Computed values

DFT (r2SCAN) gives PtPd (#59) a v_t (polycrystal) of 1.786 km/s and an elastic Debye temperature θ_D of 243.2 K.
PET-OMat-S (machine-learned potential) gives Si4Ge2SnC (#8) a v_t (polycrystal) of 2.869 km/s and an elastic Debye temperature θ_D of 346.7 K.
DFT-PBEsol predicts that Zn3CoN (#123) has a v_t (polycrystal) of 1.962 km/s and an elastic Debye temperature θ_D of 286.6 K.
PET-MAD-S 1.6 (machine-learned potential) predicts that Au4Ca4Bi3Sb (P-43m) has a v_t (polycrystal) of 1.752 km/s and an elastic Debye temperature θ_D of 193.5 K.
DFT-PBEsol gives ScVO4 (P2/c) a v_t (polycrystal) of 3.714 km/s and an elastic Debye temperature θ_D of 574.5 K.
DFT-PBEsol predicts that Na2Al2PoTe3 (Fmm2) has a v_t (polycrystal) of 1.248 km/s and an elastic Debye temperature θ_D of 136.9 K.
DFT-PBEsol predicts that Li2Ba2ZrSe5 (#12) has a v_t (polycrystal) of 2.062 km/s and an elastic Debye temperature θ_D of 232.1 K.
DFT-PBEsol gives Cs3RbCa4As2Sb2 (I4mm) a v_t (polycrystal) of 1.649 km/s and an elastic Debye temperature θ_D of 162.3 K.
PET-MAD-S 1.6 (machine-learned potential) gives Cs2AcLaSe3S (#6) a v_t (polycrystal) of 1.979 km/s and an elastic Debye temperature θ_D of 197.9 K.
PET-OMat-S+D3(BJ) (machine-learned potential) predicts that ordered Zn0.5Cd0.5S0.25Se0.5Te0.25 (#38) has a v_t (polycrystal) of 1.883 km/s and an elastic Debye temperature θ_D of 212.2 K.
DFT (r2SCAN) predicts that Ga2AlP2Sb (Cm) has a v_t (polycrystal) of 3.320 km/s and an elastic Debye temperature θ_D of 386.0 K.
SevenNet-0 (machine-learned potential) predicts that SnPbGe3Si3 (#6) has a v_t (polycrystal) of 1.706 km/s and an elastic Debye temperature θ_D of 193.3 K.